Computed values

compound; case; functional; remark; energetically favored charge state across the whole 4H-SiC bandgap [e]
Si dangling bond with C, C, N back bonds plus an extra Cl, near the interface of nitrided SiO₂ and 4H-SiC(112̄0); depth 0.7 Å in 4H-SiC, interface 2; HSE06; "one site in one model; shallow levels aren't counted; a lower structure may be missing"; 0.00